Computed values

Compound & Space group & System & Theory & Remark & IP [eV] & experimental value \\
\hline
(001) orthorhombic magnesium sesquicarbide surface & Pnnm & 5.6-Å-thick slab & SCAN & - & 3.54 & - \\
Sr3GeO & Pnma & (100) surface, 14.2 Å film & HISS+SOC & - & 1.92 & - \\
(100) orthorhombic Ca$_2$ZrO$_4$ surface & Pbam & 5.7-Å-thick slab & PBEsol & - & 5.12 & - \\
(010) monoclinic LiPoO$_2$Br surface & P2$_1$/m & 8.2-Å-thick slab & r²SCAN & - & 6.65 & - \\
Ag2Cr2TiSe6 & P-31m & (10-10) surface, 10.8 Å film & HSE06 & - & 5.54 & - \\
(11$\bar{2}$0) rhombohedral MgLa$_2$SnO$_6$ surface & R$\bar{3}$ & 8.5-Å-thick slab & optB88-vdW & - & 6.03 & - \\
(110) cubic Rb$_2$MgCdF$_6$ surface & Fm$\bar{3}$m & 11.9-Å-thick slab & r2SCAN+D3(BJ)-ATM & - & 7.26 & - \\
Mn$_2$NiO$_8$ & - & Tc atom occupying a Mn lattice site (TcMn) in a sheet, 1/6 substitution & HSE12 & - & 9.79 & - \\
ScTaCo2Bi2 & Pmn21 & (100) surface, 4.3 Å film & r²SCAN & - & 4.09 & - \\
(110) tetragonal Pb$_4$SnS$_5$ surface & I4/m & 6.6-Å-thick slab & WC & - & 4.12 & - \\
(010) monoclinic InGa$_3$AlP$_5$ surface & Cm & 7.8-Å-thick slab & PBEsol+D3(BJ) & - & 5.46 & - \\
PbSnSSe & Cm & (010) surface, 8.5 Å film & HISS & - & 5.73 & - \\
(110) orthorhombic Cs$_2$Pt$_2$NiSe$_4$ surface & Fmmm & 5.7-Å-thick slab & r²SCAN & - & 3.75 & - \\
ordered Hg$_{0.5}$Zn$_{0.5}$Se & - & film, in (100) orientation,, film thickness ca. 11 Å, Miller–Bravais indices {10-10} in the hexagonal parent, Te substitution at the outermost Se positions & PBEsol & - & 4.85 & - \\
SnTeS4 & C2/m & sheet, 2 layers & HSE06+D3 & - & 6.21 & - \\
(100) tetragonal La$_2$NBi surface & P4/nmm & 4.8-Å-thick slab & r²SCAN & - & 3.22 & - \\
Cu$_2$SnBr$_6$ & - & 2D sheet & HISS & - & 7.24 & - \\
CsCdBiBr6 & P312 & (11-20) surface, 10.9 Å film & PBEsol & - & 6.67 & - \\
TlSe-type InGaTe2 & I4/mcm & (100) surface, 4.1 Å film & TM & - & 5.09 & - \\
(010) monoclinic Ag$_2$HgGeSSe$_3$ surface & Cm & 8.3-Å-thick slab & MS-B86bl & - & 5.86 & - \\
HgGa4As4S & R3m & (11-20) surface, 8.0 Å film & HSEsol & - & 5.67 & - \\
(100) monoclinic MgPb$_4$Se$_5$ surface & C2/m & 12.2-Å-thick slab & PBEsol & - & 4.38 & - \\
(100) orthorhombic Pb$_2$CdS$_3$ surface & Immm & 4.0-Å-thick slab & PBEsol & - & 4.89 & - \\
(010) monoclinic SnGe$_4$C surface & Cm & 3.8-Å-thick slab & HSE06 & - & 4.99 & - \\
rhombohedral PtPd$_2$Te$_3$Se$_3$ & R3 & 2D sheet, 1-layer & r2SCAN+rVV10 & doubtful & 4.86 & - \\
(110) monoclinic PtNiSb$_4$ surface & P2/m & 6.3-Å-thick slab & PBEsol & - & 4.56 & - \\
(001) orthorhombic CsHg$_2$GaSe$_4$ surface & I222 & 13.7-Å-thick slab & HISS & - & 6.46 & - \\
(010) orthorhombic PtGeTe surface & Pca2$_1$ & 6.3-Å-thick slab & HSE06 & - & 5.41 & - \\
SrTiSb2 & R-3m & (11-20) surface, 4.1 Å film & r²SCAN & - & 4.29 & - \\
(001) triclinic Ba$_2$Se$_3$ surface & P$\bar{1}$ & 13.0-Å-thick slab & LDA & - & 4.42 & - \\
(0001) rhombohedral gallium(III) phosphide surface & R$\bar{3}$m & 6.4-Å-thick slab & PBEsol+D3 & - & 4.78 & GaP (F-43m): ionisation energy 6.05 eV \\
(11$\bar{2}$0) trigonal Rb$_2$LiRhH$_6$ surface & P$\bar{3}$m1 & 11.8-Å-thick slab & r²SCAN & - & 4.38 & - \\